{"formula": "Al-ended Ta2AlC(0001) (211 MAX structure)–Pb(111) interface", "xc": "r²SCAN+rVV10", "separation work [J m-2]": 1.59, "work of adhesion (capped at twice the metal surface energy) [J m-2]": 0.93, "Young's contact angle [degrees]": 0, "interlayer distance at the interface [Å]": 2.64}